When CsTaAsPO₈ in No. 8 is calculated with DFT (PBEsol) (remark: doubtful: two programs disagree under PBEsol), the mean electron mass is 1.64 electron masses. When the (010) surface of Cd2Hg3S3Se2 in Imm2 (8.5 Å film) is calculated with HISS, the calculated smallest direct gap is 1.937 eV. When a (0 1 0) slab of Ca₂YAu₂AgIn₃ in No. 38 (6.8 Å thick layer) is calculated with HSE06 hybrid DFT, the calculated band gap is 0.00 eV. We ran r2SCAN+rVV10 on zinc at the palladium position (Zn_Pd) (next to 1 In, 6 Pd and 7 Ti) in Ti₂Pd₃In in No. 164 (1-in-18 replacement) and found that its density of states within about 0.4 eV of the Fermi level is 0.781 states/eV per atom. When a 2D sheet of Cu₂MoSe₄ in No. 121 (thickness of 4 layers) is calculated with r2SCAN meta-GGA, the calculated smallest direct gap is 1.368 eV. We ran SevenNet-l3i5+D3(BJ) (machine-learned potential) on magnesium at the bismuth position (Mg_Bi) in elpasolite CABB (1-in-4 replacement) and found that its substitution energy is -1.73 eV. When Cr₄AgZnTe₂Se₆ in No. 160 is calculated with r2SCAN+rVV10 (remark: doubtful: it includes the strain energy of another functional's geometry), the energy of formation is -0.65 eV per atom. We ran r2SCAN meta-GGA on Y₄In₅Se₃ in No. 12 (remark: doubtful: the cell and its end members may not have kept one structure) and found that its energy of mixing from In3Se and Y3Se in the R-3m structure is -460.0 meV/atom. We ran BEEF-vdW on a (1 1 1) slab of Fr₂PdBr₆ in No. 225 (18.6 Å thick layer) and found that its ionization potential is 6.28 eV. When a neutral missing gold atom (v_Au) (site 1 of 4) in AuInSn in No. 8 (relative to the pure elements, supercell of 36 atoms) is calculated with optB88-vdW (remark: doubtful: it includes the strain energy of another functional's geometry), the defect formation energy is 0.46 eV. When Ba₂MgF₆ in No. 164 is calculated with DFT (PBEsol), the lowest optical phonon at the zone centre (negative if imaginary) is -52.06 cm⁻¹. We ran r2SCAN meta-GGA on Al₂B₄PAs₅ in No. 8 and found that its lattice constant a is 13.06 Å, its lattice constant b is 3.533 Å and its lattice constant c is 8.729 Å.